{"compound": "SrAu6Al", "space_group": "R-3m", "method": "r²SCAN", "magnitude of CQ(Au) [MHz]": 171, "max. NQR freq. (Au) [MHz]": 88.3}
{"compound": "CaAlH5", "space_group": "P21/c", "system": "electrons", "method": "r²SCAN + spin-orbit coupling", "thermoelectric power (TEP) at 600 K with doping of 1e+21 per cubic centimetre [μV K⁻¹]": -34}
{"compound": "CsKIrF6", "space_group": "P312", "method": "r²SCAN", "absolute value of the spin moment μS at the Ir site (SOC included) [Bohr magnetons]": 0.08, "total spin magnetic moment with spin-orbit coupling [μB per formula unit]": 0.16}
{"compound": "SrTaNbIr2", "space_group": "I-4m2", "system": "Mössbauer signal from 193Ir nuclei", "method": "r²SCAN", "Ir quadrupole splitting [mm/s]": -4.28, "Vzz at the Ir nucleus [×10²¹ V/m²]": -27.7, "EFG asymmetry parameter η at the Ir site": 0.04}
{"compound": "Sr2CoTaO6", "space_group": "Fm-3m", "system": "Ta on Sr's site, in the growth that favours it most", "method": "r²SCAN with HSE06 band edges", "remark": "further charges may be stable", "formation energy in the +2 charge state with the Fermi level at the valence band maximum [eV]": 0.77}
{"compound": "MnScIrO6", "space_group": "P-31c", "method": "r²SCAN+U", "Vzz at the Ir nucleus [×10²¹ V/m²]": 10.8, "EFG asymmetry parameter η at the Ir site": 0.00, "magnitude of CQ(Ir) [MHz]": 214, "max. NQR freq. (Ir) [MHz]": 107}
{"compound": "Cu2CdSnTe2S2", "space_group": "Fmm2", "method": "r²SCAN+rVV10", "square root of the a-axis mean-square displacement of S at 298 K [Å]": 0.111, "S rms displacement from equilibrium along b, ⟨u_b²⟩^(1/2), at 298 K [Å]": 0.113, "root mean square atomic displacement (S, ∥ c, 298 K) [Å]": 0.110}
{"compound": "AgRhS2", "space_group": "R-3m", "method": "r²SCAN", "hole effective mass including the polaron correction [m_e]": 1.2}
{"compound": "Fe2Zn", "space_group": "P-3m1", "method": "r²SCAN + spin-orbit coupling", "Fe orbital moment for magnetization along the c axis [Bohr magnetons]": 0.048, "mL(Fe) with spins along the a direction [Bohr magnetons]": 0.046}
{"compound": "Ba3PdBi", "space_group": "P2_1/m", "method": "r²SCAN+rVV10", "product of resistivity and electron mean free path along the least favourable axis [×10⁻¹⁶ Ω m²]": 658}
{"compound": "YSc5N6", "space_group": "C2/m", "system": "interstitial N", "method": "HSE", "charge-state transition level (+1/-1) referenced to the VBM [eV]": 0.46, "charge-state transition level (+1/-1) under the CBM [eV]": 0.49}
{"compound": "CdZnTe2(110)–Ca2In interface", "method": "r²SCAN with HSE06 band edges", "remark": "this method failed its lab check", "n-SBH [eV]": 0.09}
{"compound": "CaMnO3", "space_group": "Imma", "method": "r²SCAN + spin-orbit coupling", "magnetic anisotropy energy density [MJ/m³]": 0.055, "magnetic anisotropy ΔE [meV per magnetic atom]": 0.018}
{"compound": "CaCuTeF", "space_group": "P4/nmm", "system": "conduction-band electrons", "method": "HSE06 + spin-orbit coupling", "thermoelectric power (TEP) at room temperature with doping of 1e+18 per cubic centimetre [μV K⁻¹]": -610, "thermoelectric power (TEP) at room temperature with doping of 1e+19 per cubic centimetre [μV K⁻¹]": -413, "thermoelectric power (TEP) at room temperature with doping of 1e+20 per cubic centimetre [μV K⁻¹]": -223, "thermoelectric power (TEP) at room temperature with doping of 1e+21 per cubic centimetre [μV K⁻¹]": -89}
{"compound": "PtAuAl4", "space_group": "P4/mmm", "system": "Mössbauer signal from 197Au nuclei", "method": "r²SCAN", "Au quadrupole splitting [mm/s]": -0.46, "Vzz at the Au nucleus [×10²¹ V/m²]": -4.38, "EFG asymmetry parameter η at the Au site": 0.00}
{"compound": "LaPdPtGa", "space_group": "P-6m2", "method": "r²SCAN", "Vzz at the Pt nucleus [×10²¹ V/m²]": 24.2, "EFG asymmetry parameter η at the Pt site": 0.00}
{"compound": "K4Ba3PaO8", "space_group": "C2/m", "method": "r²SCAN shifted to the HSE06 gap", "index of refraction at 589 nm": 2.00}
{"compound": "Ni2Rh5Pt2", "space_group": "C2/m", "method": "r²SCAN + spin-orbit coupling", "magnetic anisotropy energy density [MJ/m³]": 2.80, "magnetic anisotropy ΔE [meV per magnetic atom]": 0.30, "μ₀H_a [T]": 12, "magnetic hardness parameter κ": 3.24, "theoretical (BH)_max [kJ/m³]": 67}
{"compound": "Ba3CaRu2O9", "space_group": "P6_3/mmc", "method": "r²SCAN + spin-orbit coupling", "magnetic anisotropy energy density [MJ/m³]": 0.19}
{"compound": "SrAuSn3", "space_group": "Cmmm", "system": "Mössbauer signal from 197Au nuclei", "method": "r²SCAN", "Au quadrupole splitting [mm/s]": -0.86, "Vzz at the Au nucleus [×10²¹ V/m²]": -8.07, "EFG asymmetry parameter η at the Au site": 0.22}
{"compound": "trinickel phosphide (110) deposited on bismuth diselenide (100)", "method": "r²SCAN+rVV10 with HSE06 band edges", "remark": "this method failed a lab check: a barrier's change between two metals on one substrate", "n-SBH [eV]": 0.66, "p-SBH [eV]": 0.04}
{"compound": "CsNpSe3", "space_group": "Pm-3m", "method": "r²SCAN+rVV10", "absolute value of the spin moment μS at the Se site (SOC included) [Bohr magnetons]": 0.25}
{"compound": "InSbSe", "space_group": "Cm", "method": "r²SCAN+rVV10", "one-dimensional rms displacement of In atoms at 0 K [Å]": 0.044, "one-dimensional rms displacement of Sb atoms at 0 K [Å]": 0.041, "one-dimensional rms displacement of Se atoms at 0 K [Å]": 0.048}
{"compound": "FrAu3S2", "space_group": "P-3m1", "system": "Mössbauer signal from 197Au nuclei", "method": "r²SCAN+rVV10", "Au quadrupole splitting [mm/s]": -5.17, "Vzz at the Au nucleus [×10²¹ V/m²]": -48.5, "EFG asymmetry parameter η at the Au site": 0.14}
{"compound": "ScIr2Ga3", "space_group": "Cmcm", "method": "r²SCAN", "Vzz at the Ir nucleus [×10²¹ V/m²]": -16.7, "EFG asymmetry parameter η at the Ir site": 0.57}
{"compound": "V2Se9", "space_group": "C2/c", "method": "r²SCAN", "mean spins by Hirshfeld partitioning (V) [μB]": 1.06}
{"compound": "Zr2Pt2AlSb", "space_group": "I-42d", "method": "r²SCAN", "hole effective mass including the polaron correction [m_e]": 2.4}
{"compound": "FePt2Zn", "space_group": "I4/mmm", "method": "r²SCAN", "Vzz at the Fe nucleus [×10²¹ V/m²]": -0.10, "Vzz at the Pt nucleus [×10²¹ V/m²]": 10.0, "EFG asymmetry parameter η at the Pt site": 0.00}
{"compound": "FeRhIr4", "space_group": "Pmmm", "method": "r²SCAN", "EFG asymmetry parameter η at the Fe site": 0.36}
{"compound": "Pnma BaCeO3(010) on Fm-3m PbSe(100)", "method": "r²SCAN+rVV10 with HSE06 band edges", "remark": "this method missed its lab check", "conduction band offset Ec(BaCeO3) − Ec(PbSe) [eV]": 1.55}
{"compound": "Sr2Mg2As3", "space_group": "C2/m", "method": "r²SCAN + spin-orbit coupling", "remark": "The undoped crystal's own electrons and holes change the coefficient by 10 μV/K or more up to 10¹⁸ per cm³ at 600 K and up to 10¹⁹ at 900 K, and the second set's often at heavier doping and lower temperature too. Those values hang on the gap, and on giving electrons and holes the same relaxation time. r2SCAN usually makes a gap too narrow. HSE06 gives these bands a gap of 1.00 eV", "thermoelectric power of the undoped crystal at room temperature with density-of-states scattering [μV K⁻¹]": 151}
{"compound": "YOF", "space_group": "P2_1/c", "system": "F-site vacancy, growth conditions most conducive to defect formation", "method": "r²SCAN with HSE06 band edges", "remark": "further charges may be stable", "formation energy ΔEf with the Fermi level at the center of the bandgap [eV]": -0.29}